Calculated properties

Formula; Space group; System; Functional; Remark; Result
the fourth transition state in the aqueous cleavage of the Si-N bond of SiF3-N(SiH3)2 (a cluster model of silicon nitride) by OH⁻; -; "6 further explicit waters, etchant at 1 mol/L, associative path; at this point: Si-N breaks"; ωB97M-V/SMD//B3LYP-D4; -; "Si-N Wiberg bond order (bond to the leaving group) 0.16; net atomic charge of the silicon centre from intrinsic atomic orbitals 1.95 e; IAO charge on the leaving N -1.14 e"
polar orthorhombic (Pca21) HfO2 with Pr on 18.8% of the cation sites and compensating vacancies on 4.69% of the O sites; -; stress-free, one quasi-random Hf26Pr6O61 cell; DFT (LDA); "not checked against measurements; the polar phase is strongly distorted"; "bulk modulus (Voigt–Reuss–Hill average) 215 GPa; Hill shear modulus, GH 93 GPa"
GaAs(110) with OH on every surface Ga and H on every surface As, one per atom; -; reaction O-H* + Ti(NMe2)4 → O-Ti(NMe2)3* + HNMe2 (first ligand exchange), 1.35 nm² simulation cell; r2SCAN+rVV10; "this method missed its lab check on barriers; the path ends above the lowest product, and the step's own rise may be far lower"; overall kinetic barrier for reaction and desorption (largest cumulative climb between any state and a later one) 0.26 eV
Si2N2O; Cmc21; vanadium (V, which isn't a vacancy) on Si's site, in its lowest form at each charge; DFT-HSE06; not checked against measurements; "lowest of the three principal elastic dipole components, charge +1, Fermi level pinned to the VBM (positive = lattice dilation) 1.0 eV; intermediate principal component of the defect elastic dipole in charge state +1, Fermi energy at the valence-band maximum, positive for a defect that expands the host 2.5 eV; P_max(q = +1, EF = E_VBM), largest eigenvalue of the elastic dipole tensor (positive = expansion) 3.4 eV"
S added to a threefold-coordinated C atom (bonded to three Si) near the interface of SiO2 with the polar surfaces of 4H-SiC; -; in the 4H-SiC, 0.9 Å away from interface 2 with SiO2, C face (000-1); DFT-HSE06; "one site in one model; its depth differs with its charge"; "integrated spin density in charge state +1 0.00 μB; closest-neighbor bond length of the S atom, to C, charge state +1 1.694 Å; net atomic charge on the S atom from IAO population analysis, charge state +1 0.40 e"
reaction (CH3)3CNH2* → (CH3)3CNH* + H* on Mo(110) with 1.1 toluene per nm² preadsorbed; -; periodic surface cell of 1.75 square nanometres; rev-vdW-DF2; -; "nitrogen-hydrogen distance in the activated complex (bond being broken) 1.34 Å; absolute value of the transition-state imaginary frequency, frozen slab 1304 1/cm; net Bader charge on the adsorbate in the activated complex -0.38 e; ZPE correction to Ea,fwd -0.20 eV"
surface reaction SiH3N(CH3)2* → N(CH3)2* + SiH3* over Si-terminated tetragonal MoSi2(112) pre-covered by 8.1 adsorbed CO per square nanometre; -; periodic surface cell of 1.24 square nanometres; optB88-vdW//rev-vdW-DF2; "the same calculation in rev-vdW-DF2 missed its lab check on clean surfaces' barriers; the layer has a lower arrangement that the search missed; the surface itself rearranges; counts from the reactant's rearranged layer; the top may be too high, as its layer is in a higher form than the reactant's; may include a further rebuilding of the surface"; apparent activation energy relative to the gas-phase reactant 2.20 eV
Hf2Si2O5N2 (amorphous); -; one He atom; transition-state theory on r2SCAN+rVV10; "not checked against measurements; a learned potential made the glass; uncertain by an order of magnitude or more; a real film may be far more permeable"; "log10 P (P in mol m⁻¹ s⁻¹ Pa⁻¹, dilute gas, 25 °C, median of 5 cells) -28.4; log10 P (P in mol m⁻¹ s⁻¹ Pa⁻¹, dilute gas, 200 °C, median of 5 cells) -22.8; log10 P (P in mol m⁻¹ s⁻¹ Pa⁻¹, dilute gas, 400 °C, median of 5 cells) -20.0; log10 P (P in mol m⁻¹ s⁻¹ Pa⁻¹, dilute gas, 900 °C, median of 5 cells) -17.2"
tetragonal iridium dioxide (IrO2); #136; point defect Cl_i, Cl on the O site with the host atom pushed off it, p(Cl2) = 1 bar, assuming no compound formation; r2SCAN+rVV10 on rescaled r2SCAN geometries; not checked against measurements; "log10 of the chlorine solubility (atoms per host atom) at 100 °C -85.8; log10 of the chlorine solubility (atoms per host atom) at 400 °C -49.4; log10 of the chlorine solubility (atoms per host atom) at 800 °C -32.4"
diffusion of the pair of substitutional Zr and a vacancy on Si sites along the (112)[1-10] symmetric tilt grain boundary in C11b WSi2; -; -; DFT-PBEsol; not checked against measurements; defect segregation energy with respect to bulk WSi2 (negative = bound) -3.15 eV
orthorhombic antipolar HfO2 (space group No. 61, Pbca) containing strontium on 6.25% of its cation sites and charge-balancing oxygen vacancies on 3.12% of its O sites; -; epitaxial constraint: polar phase (111), biaxial strain +2%, orientation of lowest energy for this phase, 1 SQS, Hf30Sr2O62; r2SCAN+rVV10; -; "effective number of nearest neighbors of Sr 7.2; average bond length of Sr 2.532 Å; effective number of nearest neighbors of Hf 6.5; average bond length of Hf 2.133 Å; effective number of nearest neighbors of O 3.2; average bond length of O 2.135 Å"
amorphous In-Ga-Zn oxide (In:Ga:Zn = 2:1:1); -; O atom (bonded to 2 In and 1 Ga at 1.89 to 2.12 Å), defect-free, quenched sample 8; r2SCAN with semicore states; "such values missed their lab check; a learned potential made the glass"; C_Q(¹⁷O) 4.87 MHz
hafnon (hafnium orthosilicate); -; Si_Hf-N_O complex, lowest formation energy configuration for each q; DD-r2SCAN; not checked against measurements; "(+1/0) donor level above the valence band 2.92 eV; d(ET − EV)/dp, +1/0 level -4 meV/GPa; pressure coefficient of the energy separation from the (+1/0) level up to the CBM 28 meV/GPa"
a shorted capacitor of polar (Pca21) Hf0.5Zr0.5O2 (001) between O-ended IrO2(100) electrodes; -; 8 cation planes thick, ordered alloy, rutile IrO2 strained to fit the film, abrupt single-domain model, polarization counted from cubic fluorite, with 1/2 O removed and 1/2 F added for each outermost cation at its top interface, polarized away from the top interface, planes counted from the interface that the polarization points away from; r2SCAN+rVV10; not checked against measurements; "plane-resolved DOS at E = EF in cation plane no. 1 0.031 per eV per cation; plane-resolved DOS at E = EF in cation plane no. 2 0.0015 per eV per cation; plane-resolved DOS at E = EF in cation plane no. 3 0.00015 per eV per cation; plane-resolved DOS at E = EF in cation plane no. 4 1e-05 per eV per cation; plane-resolved DOS at E = EF in cation plane no. 5 1.4e-05 per eV per cation; plane-resolved DOS at E = EF in cation plane no. 6 0.00017 per eV per cation"
alpha-GeSe; Pnma; Nb on Ge's site; DD-RSH-CAM; a charge may not be stable; "highest stable charge state 2 e; minimum stable charge q_min -1 e"
uncovered TiN(100); -; "band of the Mo-Cl stretch of Cl bonded to Mo and Ti (mixed with the motion of the slab's own bonds; 2 modes per cell) at the reacting site after the step MoO2Cl2 → MoO2Cl* + Cl*, slab model with a cell area of 1.2 nm²"; rev-vdW-DF2; "such values missed their lab check in r2SCAN+rVV10; the product may have lower forms; less sure, as it couples to atoms that were held"; intensity-weighted mean harmonic frequency 337 1/cm